Within DFT-r2SCAN, an In atom (with a share of the trapped electrons; neighbours O at 2.19, 2.20, 2.21 and 2.21 Å; nearest metal Zn at 2.62 Å; 3.95 Å from the defect) at interstitial H (charge -1; as a hydroxyl; nearest metals Zn at 2.5 Å, In at 2.6 Å, In at 2.6 Å, Zn at 2.7 Å and In at 2.9 Å) in amorphous InZnO_x (In/Zn = 2/1) (remark: not checked against measurements; a learned potential made the glass; it may ionize in a larger cell; metals trap two of the electrons, and in HSE06 such forms are almost never as stable as charge +1; includes a lasting rearrangement of the glass; without the cell's charged background, about 0.2 eV higher per unit of positive charge; with the core hole its sign may differ) is found to have an initial-state In 1s binding energy relative to the average for indium in the defect-free film of 0.12 eV and an initial-state chemical shift of the In 1s XPS binding energy from the same atom's defect-free value of 0.10 eV.

Within DFT-r2SCAN, an In atom (bonded to 5 O; 2.89 Å from the defect) at an O vacancy (charge +2; the missing O was bonded to 2 In and 1 Ga; nearest metals In at 2.0 Å, In at 2.1 Å, Ga at 2.4 Å, In at 2.9 Å and Ga at 3.4 Å) in amorphous In-Ga oxide (In:Ga = 2:1) (remark: not checked against measurements; a learned potential made the glass; includes a lasting rearrangement of the glass; without the cell's charged background, about 0.2 eV higher per unit of positive charge; with the core hole its sign may differ) is found to have an initial-state In 1s binding energy relative to the average for indium in the defect-free film of -0.21 eV and an initial-state chemical shift of the In 1s XPS binding energy from the same atom's defect-free value of -0.29 eV.

An In atom (bonded to 4 O; 3.65 Å from the defect) at an O vacancy with one H 2.6 Å away (charge -1; as H on metal; the missing O was bonded to 4 In; the metals nearest to the vacant site are In at 1.8 Å, In at 2.1 Å, In at 2.3 Å, In at 3.0 Å and In at 3.9 Å) in a-In2O3 was studied in DFT-r2SCAN (remark: not checked against measurements; a learned potential made the glass; it may ionize in a larger cell; metals trap two of the electrons, and in HSE06 such forms are almost never as stable as charge +1; without the cell's charged background, about 0.2 eV higher per unit of positive charge; with the core hole its sign may differ), where its initial-state In 1s binding energy relative to the average for indium in the defect-free film equals 0.29 eV and its initial-state chemical shift of the In 1s XPS binding energy from the same atom's defect-free value equals -0.05 eV.